* ilmenite-type MgGeO3 (space group R-3), Al on Ge's site: r2SCAN with HSE06 band edges (remark: further charges may be stable) PL FWHM (300 K, electron capture, initial charge 0) 0.77 eV